cubic Ti$_6$Ir$_7$Al$_{16}$ (space group Fm-3m, #225), Na-on-Ti substitution (NaTi), on 1 of 6 sublattice sites
functional: MS-PBEl
mean density of states in a window of roughly ±0.4 eV centred on E$_F$: 0.552 states/eV per atom

monoclinic Ba$_2$Zn$_3$In$_2$ (space group C2/m, #12)
functional: r2SCAN+SOC
mean density of states in a window of roughly ±0.4 eV centred on E$_F$: 0.671 states/eV per atom

monoclinic Sc$_3$SiSe$_2$ (space group C2/c, #15)
functional: DFT-PBEsol
mean density of states in a window of roughly ±0.4 eV centred on E$_F$: 0.334 states/eV per atom
polycrystalline shear modulus in the Voigt-Reuss-Hill approximation: 56.17 GPa
VRH Young's modulus: 138.5 GPa
Poisson's ratio ν$_H$ in the Hill approximation: 0.233
speed of sound (longitudinal, polycrystalline): 5.988 km/s
speed of sound (shear waves, polycrystal): 3.531 km/s

orthorhombic YScAl$_2$O$_6$ (space group Pmn2$_1$, #31)
functional: DFT-PBEsol
speed of sound (longitudinal, polycrystalline): 8.731 km/s
speed of sound (shear waves, polycrystal): 4.954 km/s
Debye temperature derived from elastic moduli: 768.3 K

Y3Fe4Ga4 (space group I-43m)
functional: DFT-HSE06
net magnetic moment μ: 0.93 μB per atom

(11-20) rhombohedral LaAuO surface (space group R-3m, #166), 6.1 Å thin film
functional: r2SCAN+D3(BJ)-ATM
theoretical band gap E$_g$: 1.22 eV

(010) orthorhombic Cu$_2$SiS$_2$Se surface (space group Imm2, #44), 16.5 Å thin film
functional: DFT-r2SCAN
theoretical band gap E$_g$: 0.58 eV

(110) orthorhombic CaIn$_2$SnBi$_2$ surface (space group Pmc2$_1$, #26), 8.6 Å thin film
functional: optB88-vdW
remark: doubtful
mean density of states in a window of roughly ±0.2 eV centred on E$_F$: 0.186 states/eV per atom